compound & symmetry & case & functional & remark & result \\
\hline
BiCdO2Cl & P21/m & at 300 K & r2SCAN+rVV10 & - & median speed (heat carriers along the worst direction) 1.2 km/s; median lifetime (heat carriers along the worst direction) 17 ps \\
NaMgAs & P4/nmm & holes & r2SCAN + SOC & - & highest power factor over relaxation time (300 K) 17 ×10¹⁰ W/(m K² s); highest power factor over relaxation time (600 K) 40 ×10¹⁰ W/(m K² s); highest power factor over relaxation time (900 K) 59 ×10¹⁰ W/(m K² s) \\
CrAsSe$_4$ & C2/m & at a temperature of 300 K & r2SCAN+rVV10 & - & frequency below which heat is carried in 100 nm grains (50%) 65 cm-1; frequency below which heat is carried in 100 nm grains (90%) 128 cm-1 \\
ZnSiN2 & I-42d & - & DFT (r2SCAN) & signs depend on the cell's orientation & piezoelectric stress coefficient (e14) 0.44 C/m²; piezoelectric stress coefficient (e36) 0.30 C/m² \\